DFT results

MnC6I2 in P-3m1 was studied in r2SCAN+rVV10, where its density equals 3.90 g/cm³, its formation energy with respect to competing phases equals 15 meV atom⁻¹, its E_coh equals 6.10 eV/atom and its electronic density of states at the Fermi level N(EF) equals 0.00 per eV per atom.
LaSe3 in Pm-3m was studied in GGA-PBE, where its density equals 6.59 g/cm³, its formation energy with respect to competing phases equals 377 meV atom⁻¹, its E_coh equals 3.97 eV/atom and its electronic density of states at the Fermi level N(EF) equals 0.73 per eV per atom.
Ag3F8 in P-1 was studied in r2SCAN meta-GGA, where its density equals 5.10 g/cm³ and its E_coh equals 2.63 eV/atom.
V2B in I4/mcm was studied in GGA-PBE, where its density equals 5.92 g/cm³, its formation energy with respect to competing phases equals 52 meV atom⁻¹, its E_coh equals 6.23 eV/atom and its electronic density of states at the Fermi level N(EF) equals 0.65 per eV per atom.